Simulation summary

Y3BiO2S4 in Cm, no. 8 by r2SCAN meta-GGA => average distance from Bi to its 2 nearest neighbors 2.407 Å, average distance from Y to its 2 nearest neighbors 2.248 Å